Simulation summary

CaZr4Se8 (No. 166) by r²SCAN+rVV10 -> volume per atom 26 Å³ per atom
FeSbTe (P21/c) by r²SCAN -> volume per atom 21 Å³ per atom